r2SCAN predicts that the lithium ytterbium aluminum fluoride LiYbAlF6 (space group P-31c, No. 163) has an energy of formation of -3.79 eV/atom. r2SCAN predicts that the sodium cobalt carbide NaCoC (space group Cmce, No. 64) has an energy of formation of 0.32 eV/atom. r2SCAN gives FePd2Al3 intermetallic (space group P-3m1, No. 164) a net moment of 0.00 μB/atom. the RPA on the volume (on r²SCAN's orbitals) gives Cs2SbH (space group I4mm) a volume by the RPA of 46.14 Å³ per atom. r2SCAN predicts that Hf5TaAs3 (space group Pnnm) has a shear modulus of 77.7 GPa and a Young's modulus of 199 GPa. HSE06 predicts that the barium tantalum rhenium oxide Ba3Ta4ReO15 (space group P4/mbm, No. 127) has a Young's modulus in HSE06 of 265 GPa, a shear modulus in HSE06 of 105 GPa and a bulk modulus of 186 GPa. r2SCAN predicts that BaGdTe2 (space group P63/mmc) has a density of 6.32 g/cm³, an energy above competing phases of 107 meV/atom, a cohesive energy of 4.40 eV/atom and a states at Fermi level of 0.26 per eV per atom. r2SCAN predicts that the manganese nitride Mn3N (space group P-4m2, No. 115) has a density of 4.87 g/cm³, an energy above competing phases of 336 meV/atom, a cohesive energy of 3.66 eV/atom and a states at Fermi level of 0.34 per eV per atom.